ZrO2 + 6.25 at.% La (cation basis), orthorhombic Pbca, antipolar, with 1.56% of O sites empty to balance the dopant charge, fully relaxed, single Zr30La2O63 SQS; DFT (LDA) (remark: not checked against measurements); shortest pseudocubic lattice parameter 5.015 angstrom; intermediate pseudocubic lattice parameter 5.075 angstrom; longest edge of the pseudocubic cell 5.235 angstrom
P21/c Hf0.5Zr0.5O2, lattice-matched to the polar phase's (101) plane under -3% biaxial strain, own minimum-energy orientation, cation disorder from a single Hf16Zr16O64 SQS; DFT-r2SCAN (remark: not checked against measurements; the monoclinic phase is strongly distorted); shortest pseudocubic lattice parameter 4.899 angstrom; intermediate pseudocubic lattice parameter 5.224 angstrom; longest edge of the pseudocubic cell 5.492 angstrom
h-BN (P63/mmc), Ni on B's site; DD-RSH-CAM (remark: less sure for a partly filled d or f shell; this method missed its lab check); (+/0) level relative to the valence band maximum 1.29 eV; (+/0) level's depth below the conduction band minimum 5.44 eV; (0/−) level relative to the valence band maximum 2.85 eV; (0/−) level's depth below the conduction band minimum 3.88 eV
amorphous InGaZnO4 with a low mass density of 5.53 g cm⁻³, Zn atom (bonded to 5 O; to 4 O without the defect; 2.91 Å from the defect) at interstitial H (charge +1; as a hydroxyl; nearest metals Ga at 2.3 Å, Zn at 2.6 Å, Zn at 2.9 Å, Zn at 3.6 Å and Zn at 3.6 Å); DFT-r2SCAN (remark: such values missed their lab check; a learned potential made the glass; includes a lasting rearrangement of the glass); ⁶⁷Zn quadrupole coupling constant (C_Q) -26.6 MHz; asymmetry ηQ of the quadrupole coupling tensor 0.60
polar orthorhombic HfO2 (space group Pca2_1) with 6.25% of the cations replaced by Ta and 3.12% of the anions replaced by N, unstressed, one Hf30Ta2O62N2 SQS, uniform polarization inversion, SA-type oxygen displacement across the cation planes, Pbcm structure on the path; r2SCAN+rVV10 (remark: this method missed its lab check; real films switch at far lower fields); Ec,int from the path's maximum slope, forward direction 17.7 MV/cm; intrinsic switching field from the maximum slope of the energy path, backward 17.6 MV/cm
a-SiO2 (4.1 OH/nm²), MoO2Cl2 adsorbed on a full inhibitor layer of benzotriazole (bound by benzotriazole + OH* → C6H4N3* + H2O; 2.1 per nm²), surface cell area 1.45 nm², p = 10 Pa; transition-state theory on HSE06-D3(BJ)//r2SCAN+rVV10 (remark: not checked against measurements; one patch of a glass that a learned potential made; the slab has a lower form; with estimated vibrations); base-10 logarithm of the equilibrium fractional coverage of the intact adsorbate at 400 °C, without reactions -4.1
ZrCp(NMe2)3 adsorbed on bare AlN(10-10), not dissociated, surface concentration 0.59E14 cm-2; r2SCAN+rVV10 (remark: partly dissociated, with a bond stretched by over 18%; at best metastable, as a reacted form is lower in r2SCAN+rVV10); deformation energy of the surface 0.96 eV; E(adsorbate in adsorbed geometry) − E(relaxed free adsorbate) 3.61 eV; interaction energy (E_int) of the distorted fragments, adsorbate and surface -8.97 eV; non-local van der Waals contribution to the adsorption energy -1.02 eV
4H-carborundum (P6_3mc, hexagonal), complex formed by magnesium replacing silicon and a silicon vacancy (Mg_{Si}–V_{Si}), 4H polytype, charge +1, spin 3/2, on the quasi-cubic site of Si and the quasi-cubic site of Si, about C1 symmetry, nucleus: Si with 4 C at 1.86 to 1.88 Å, 1.86 Å from the atom with the most spin; DFT-HSE06 (remark: a state with opposed spins is lower; the ground state is unsure; the isotropic part lacks core polarization); ²⁹Si Fermi contact term 10.4 MHz; ²⁹Si anisotropic HFCC A_aniso (A∥ = A_iso + 2A_aniso) 0.47 MHz
clean monoclinic ZrO2(-111) surface, N atom (bonded to 2 H and C, and to Zr of the surface; donating an H bond to O) of intact adsorbed aniline, adsorbate coverage of 0.75 per nm²; r2SCAN+rVV10; r(N-H) 1.02 angstrom; r(N-C) 1.43 angstrom; r(N_ads–Zr_surf) 2.48 angstrom; H···O distance as donor D in D–H···O 2.20 angstrom; height relative to the topmost heavy atom of the surface before adsorption 1.2 angstrom
CCHCHCHCO adsorbed on Ni(111); rev-vdW-DF2; Bader net charge Q_ads -0.97 e; adsorption-induced work function shift Δφ for a surface area of 0.85 nm² per adsorbate -0.57 eV; upper end of the adsorbate's harmonic vibrational spectrum 3061 1/cm
C15 LuRh2, relaxed using the r2SCAN functional; DFT-HSE06; ρ₀ × λ, isotropic constant electron mean free path 15.0 ×10⁻¹⁶ Ω m²
K adatom defect in free-standing monolayer WSe2 (2H phase); r2SCAN+rVV10 (remark: a shallow level, mostly set by the cell's size; depends on the cell's size; such values missed their lab check); (+/0) level relative to the valence band maximum 1.35 eV; (+/0) level's depth below the conduction band minimum 0.35 eV; (+1/0) charge transition level relative to the vacuum level -3.99 eV
gas-phase electron-impact dissociative ionization MnI + e⁻ → I⁺ + Mn + 2e⁻; ωB97M-V//ωB97X-D3(BJ) (remark: not checked against measurements; includes a large, rough spin-orbit shift); 0 K thermochemical threshold energy 12.29 eV
Zr-O bond breaking by aqueous HF/H3O⁺ etchant in the Zr(OH)3-OSi(OH)3 cluster model of Zr silicate, 3 additional explicit water molecules, 1 M preassociated etchant, incoming ligand binds to the metal first; r2SCAN-D4/SMD//B3LYP-D4 (remark: this method missed its lab check; the change with temperature is unreliable; the metal has fewer neighbors than in many solids, so may react far more easily than its film; the metal may hold too few waters; ωB97M-V's barriers on metals are below measured ones; forms with a further bridge, which can be much lower, were left out); log10 of the reaction rate per bond in 1/s from the Eyring equation at 80 °C with the preassociated etchant complex at 1 M 3.9
an adlayer of atomic Zn on W(110), 1.14 nm² cell; rev-vdW-DF2; work function of the adsorbate-covered surface at 0.9 per nm² 4.78 eV; mean net charge per adsorbate from Bader analysis, coverage 0.9 per nm² -0.02 e; work function of the adsorbate-covered surface at 14.1 per nm² 4.59 eV; mean net charge per adsorbate from Bader analysis, coverage 14.1 per nm² -0.05 e; work function of the adsorbate-covered surface at 17.6 per nm² 4.65 eV; mean net charge per adsorbate from Bader analysis, coverage 17.6 per nm² -0.04 e
non-crystalline In2O3, In atom (with a share of the trapped electrons; neighbours O at 2.06, 2.06 and 2.09 Å; nearest metal In at 3.23 Å; 2.96 Å from the defect) at interstitial H (charge -1; as a hydroxyl; nearest metals In at 2.6 Å, In at 2.6 Å, In at 2.8 Å, In at 2.9 Å and In at 3.0 Å); DFT-r2SCAN (remark: such values missed their lab check, which had only other elements; a learned potential made the glass; it may ionize in a larger cell; metals trap two of the electrons, and in HSE06 such forms are almost never as stable as charge +1; includes a lasting rearrangement of the glass); quadrupole coupling constant C_Q of ¹¹⁵In 249 MHz; asymmetry ηQ of the quadrupole coupling tensor 0.59